DFT results

C20H40CoN4O12 in P-1 | r2SCAN+rVV10 | elastic constant (C44) 3.0 GPa | elastic constant (C55) 5.7 GPa | elastic constant (C66) 3.4 GPa | elastic constant (C14) 2.1 GPa | elastic constant (C15) 0.8 GPa | elastic constant (C16) -0.3 GPa
BaAu3 in R-3m | r²SCAN | energy of formation -0.60 eV per atom
Sc4COS2 in P2/m | r²SCAN | energy of formation -2.09 eV per atom
Cs2Cd2O3 in P21/c | r²SCAN | calculated band gap 1.21 eV
Ca2LaBiO6 in R-3 | r²SCAN | elastic constant (C11) 214 GPa | elastic constant (C12) 96.2 GPa | elastic constant (C13) 66.1 GPa | elastic constant (C33) 160 GPa | elastic constant (C44) 56.2 GPa | elastic constant (C14) -5.8 GPa
Sc3O2S2 in C2/m | r²SCAN | quadrupole coupling size (S) 1.62 MHz | highest NQR line (S) 0.859 MHz
Ca2Pd5InGe2 in P4/mbm | r²SCAN | unscreened plasma energy of free electrons 3.92 eV | least unscreened plasma energy over polarisations 3.03 eV | lowest plasmon 10.88 eV | plasmonic quality −ε1/ε2 at 633 nm 0.69 | sunlight absorbed by an opaque piece 38 % | daylight through a 10 nm film 40 %
ScRuPdSn in F-43m | r²SCAN | plasma frequency 4.58 eV | rms Fermi velocity 4.24 ×10⁵ m/s | resistivity times mean free path 10.5 ×10⁻¹⁶ Ω m² | spin polarisation of current 10 %